Calculated properties

r2SCAN+rVV10 predicts that C2H14N6O6P2Zn (space group Fdd2) has a linear pressure coefficient of Eg of -13.7 meV/GPa, a calculated band-gap deformation potential dE_g/d ln V of 0.42 eV, a calculated logarithmic volume derivative of the minimum direct bandgap of 0.42 eV and a bulk modulus (K) of 30.3 GPa. r2SCAN+rVV10 gives C4H14Br4N2Sn (space group P21/c) a linear pressure coefficient of Eg of 59.2 meV/GPa, a calculated band-gap deformation potential dE_g/d ln V of -0.68 eV, a calculated logarithmic volume derivative of the minimum direct bandgap of -1.10 eV and a bulk modulus (K) of 11.6 GPa.